anatase TiO2 (space group I41/amd), -2% uniaxial strain along [110]; Buckingham (force field); lowest optical phonon at the zone centre (negative if imaginary) 210.2 cm⁻¹
demicheleite-(Cl) (BiSCl), (001) in-plane biaxial strain of +1.5%; PBE+D3(BJ); lowest optical phonon at the zone centre (negative if imaginary) 22.54 cm⁻¹; mean electronic relative permittivity 7.594; long-wavelength refractive index (mean over directions) 2.756
SrCd₂As₂ (space group No. 164), +1% [11̄00] uniaxial strain; GGA-PBEsol; lowest optical phonon at the zone centre (negative if imaginary) 60.79 cm⁻¹
AgO4I (space group I-42m), +0.5% biaxial strain in the (001) plane; MACE-MPA-0+D3(BJ) (machine-learned potential); lowest optical phonon at the zone centre (negative if imaginary) 66.13 cm⁻¹
Li₃Cu₃NAs (space group No. 47); PET-OMAD-S (machine-learned potential); lowest optical phonon at the zone centre (negative if imaginary) -242.3 cm⁻¹
TlAl₂ (space group No. 164); SevenNet-l3i5 (machine-learned potential) (remark: doubtful: it relaxed to a cell whose proportions differ from the given one's by over 8%); lowest optical phonon at the zone centre (negative if imaginary) 27.23 cm⁻¹
Cu₂O (space group No. 224), (001) in-plane biaxial strain of +1.6%; GGA-PBEsol; lowest optical phonon at the zone centre (negative if imaginary) 58.59 cm⁻¹
Fe₄Co₅Pt (space group No. 65); EAM (force field); lowest optical phonon at the zone centre (negative if imaginary) 24.12 cm⁻¹
HfSnO₄ (space group No. 65), -1.5% [010] uniaxial strain; PET-MAD-S 1.6 (machine-learned potential); lowest optical phonon at the zone centre (negative if imaginary) 112.6 cm⁻¹
YHf₂Nb (space group No. 25); PET-OMAD-S (machine-learned potential); lowest optical phonon at the zone centre (negative if imaginary) 21.64 cm⁻¹
YLuTa₂O₈ (space group No. 5); MACE-MPA-0 (machine-learned potential); lowest optical phonon at the zone centre (negative if imaginary) 99.29 cm⁻¹
SnSi3C4 (space group P-43m), at 12 GPa; GGA-PBEsol; lowest optical phonon at the zone centre (negative if imaginary) 217.1 cm⁻¹; mean electronic relative permittivity 7.878; long-wavelength refractive index (mean over directions) 2.807; birefringence (extraordinary less ordinary index) 0.000
LuCrO₃ (space group No. 62), P = 6 GPa; PET-OMat-S+D3(BJ) (machine-learned potential) (remark: not the ground state); lowest optical phonon at the zone centre (negative if imaginary) 80.15 cm⁻¹
NiAs-type NiBi, +1% [0001] uniaxial strain; r²SCAN; lowest optical phonon at the zone centre (negative if imaginary) 92.79 cm⁻¹
NaNbS₃ (space group No. 161); GGA-PBEsol; lowest optical phonon at the zone centre (negative if imaginary) 14.49 cm⁻¹
ZrSnO₄ (space group No. 65), (010) in-plane biaxial strain of -3%; GGA-PBEsol; lowest optical phonon at the zone centre (negative if imaginary) 37.90 cm⁻¹
MoRu (space group P-6m2); GGA-PBEsol; lowest optical phonon at the zone centre (negative if imaginary) 140.3 cm⁻¹
Li₂BiNbO₆ (space group No. 83); GGA-PBEsol; lowest optical phonon at the zone centre (negative if imaginary) -220.6 cm⁻¹
matlockite-type SrFCl; vdW-DF2; lowest optical phonon at the zone centre (negative if imaginary) 102.3 cm⁻¹
Ca₂ZrTiO₆ (space group No. 38); MACE-MPA-0 (machine-learned potential); lowest optical phonon at the zone centre (negative if imaginary) -43.42 cm⁻¹
ZrNCl, free-standing 2D crystal, uniaxial strain of +1.5% in the sheet plane, transverse to the shortest primitive vector, no Poisson relaxation; SevenNet-0 (machine-learned potential); lowest optical phonon at the zone centre (negative if imaginary) 99.61 cm⁻¹
InN (space group F-43m), +1.5% uniaxial strain along [110]; GGA-PBE; lowest optical phonon at the zone centre (negative if imaginary) 427.4 cm⁻¹
WMoSe₄ (space group No. 187), (0001) in-plane biaxial strain of +3%; PET-OMat-S+D3(BJ) (machine-learned potential); lowest optical phonon at the zone centre (negative if imaginary) 23.25 cm⁻¹
L12 LuAl₃ (space group No. 221), (001) in-plane biaxial strain of +1%; PET-OMAD-S (machine-learned potential); lowest optical phonon at the zone centre (negative if imaginary) 146.6 cm⁻¹
Ruddlesden-Popper Ba₂SnO₄ (space group No. 139), (001)-plane biaxial strain: +3%, cell clamped out of plane; rigid-ion Morse (force field); lowest optical phonon at the zone centre (negative if imaginary) 80.24 cm⁻¹
LiAuO (space group No. 139); GGA-PBE; lowest optical phonon at the zone centre (negative if imaginary) 55.92 cm⁻¹
Hf2SiGe (space group Pmmm), on the lattice of Ti2SiGe; LDA; lowest optical phonon at the zone centre (negative if imaginary) 104.2 cm⁻¹
fluorite HfO₂; GGA-PBE; lowest optical phonon at the zone centre (negative if imaginary) 224.9 cm⁻¹
Cd5ZnS5Se (space group P3m1), at 1.5 GPa; GGA-PBE; lowest optical phonon at the zone centre (negative if imaginary) 24.67 cm⁻¹
hexagonal close-packed Pd, +4.5% shear, axes [11̄00] and [0001]; CHGNet 0.3.0 (machine-learned potential); lowest optical phonon at the zone centre (negative if imaginary) 67.42 cm⁻¹
FeNiZnPb (space group No. 99); PET-OMat-S (machine-learned potential); lowest optical phonon at the zone centre (negative if imaginary) 59.30 cm⁻¹
Al₂PAs (space group No. 160), +3% strain along [0001], no Poisson relaxation; GGA-PBE; lowest optical phonon at the zone centre (negative if imaginary) 94.86 cm⁻¹; mean electronic relative permittivity 8.949; long-wavelength refractive index (mean over directions) 2.991